DFT results

Formula, Symmetry, Case, Functional, Substitution energy [eV]
Ga4Te2SeS, P3m1, "Ge substituting for Ga (site 1 of 4), 1 in 16", PET-OMat-S+D3(BJ) (machine-learned potential), 1.3
triclinic In5AlSb6, P1, "Zn_In (site 1 of 5), 1 of 10 replaced", GGA-PBE, 0.4
ZrSnSe4, -, "In_Sn in a sheet, 1 of 6 replaced", PET-MAD-S 1.6 (machine-learned potential), 0.1
Si6C5Ge, Cm, "As substituting for C (site 3 of 5), 1 in 15", GGA-PBE, 1.5